When InPtTi in P6_3/mmc is calculated with r²SCAN, the E_f is -0.66 eV per atom.
When HfTiCSi in Pm is calculated with mBEEF (remark: doubtful: it includes the strain energy of another functional's geometry), the E_f is -0.73 eV per atom.
When Ni4Co4N in I4/mmm (1 + 1 superlattice) is calculated with SOGGA (remark: doubtful: it includes the strain energy of another functional's geometry), the E_f is 0.01 eV per atom.
When RbKH2S2O6 in P-1 (2 + 2 superlattice) is calculated with MACE-MPA-0+D3(BJ) (machine-learned potential), the E_f is -1.66 eV per atom.
When TiMoMgC in P63mc is calculated with AM05 (remark: doubtful: it includes the strain energy of another functional's geometry), the E_f is -0.32 eV per atom.
When Co8RhPt in P2_1/m (2 + 2 superlattice) is calculated with r²SCAN (remark: doubtful: it includes the strain energy of another functional's geometry), the E_f is -0.02 eV per atom.
When CoRhMo2 in I4/mmm is calculated with LDA (remark: doubtful: it includes the strain energy of another functional's geometry), the E_f is -0.10 eV per atom.
We ran r²SCAN on TlAuSc2 in P4/mmm and found that its E_f is -0.62 eV per atom.
We ran PBEsol on NbTaTi2C3 in Cm (1 + 1 superlattice) and found that its E_f is -0.81 eV per atom.
When ZnCo2Mn2Hf in Imm2 (1 + 1 superlattice) is calculated with r²SCAN (remark: not the ground state; doubtful: it relaxed to a cell whose proportions differ from the given one's by over 8%), the E_f is -0.15 eV per atom.
We ran LDA on LuYSrH8 in Pmm2 (2 + 2 superlattice) (remark: doubtful: it includes the strain energy of another functional's geometry) and found that its E_f is -0.49 eV per atom.
When NiMnSeS in P-4m2 (4 + 4 superlattice) is calculated with rev-vdW-DF2, the E_f is -0.46 eV per atom.
We ran PET-MAD-S 1.6 (machine-learned potential) on SnAgCuMgTe4 in P2 (2 + 2 superlattice) and found that its E_f is -0.39 eV per atom.
We ran HSE06 on HfSiC2 in Pmc2_1 (remark: doubtful: it includes the strain energy of another functional's geometry) and found that its E_f is -0.22 eV per atom.
We ran r²SCAN on ordered CaPb2Te1.5Se1.5 in Pmmm (1 + 1 superlattice) and found that its E_f is -1.05 eV per atom.
When Mn2HfP2 in I4/mmm is calculated with revTPSS (remark: doubtful: it includes the strain energy of another functional's geometry), the E_f is -0.86 eV per atom.